Simulation summary

r²SCAN predicts that YbPd2Pb2 [I4/mmm] (at 1.5 GPa) has an electronic density of states near the Fermi level (within about 0.2 eV) of 0.414 states/eV per atom.